Calculated properties

formula, space group, method, remark, ΔE_mix vs. I4/mcm RuSn2 and I4/mcm RhSn2 [meV per atom]
RuRh3Sn8 intermetallic, P422, TM, doubtful, -3.966